We ran PBE-D4 on ZIF(Zn) functionalized with CH3 at ligand site 2 and having N at sites 4 and 5 and found that its stiffness under even strain is 10.3 GPa, its static permittivity is 2.40 and its density is 0.935 g/cm³.